Calculated properties

Fe8GaGe2 (No. 71); DFT (r2SCAN); mass per unit volume: 7.78 g/cm3; decomposition energy ΔEd (compound minus competing phases): 97 meV per atom; crystal binding energy relative to isolated atoms: 4.35 eV atom⁻¹; DOS at the Fermi level: 0.50 per eV per atom